Computed values

[r²SCAN on HSE06 geometries] wurtzite AlN (P63mc), C on N's site next to O on N's site, charge +1, spin 1/2, about C1 symmetry: total spin population on the Al atoms = 0.13 electrons, total spin population on the C atoms = 0.59 electrons, total spin population on the N atoms = 0.28 electrons, total spin population on the O atoms = 0.00 electrons